Mo(PF3)6 adsorbed on the (110) facet of tetragonal-phase MoSi2 terminated by molybdenum and silicon | rev-vdW-DF2 | adsorption zero-point energy difference, adsorbed minus free state: 0.01 eV | adsorbate net charge from Bader charge analysis: -0.14 e | adsorbate-induced work function change, one adsorbate per 1.61 nm²: -0.25 eV | highest unscaled harmonic adsorbate frequency ω_max: 908 cm^-1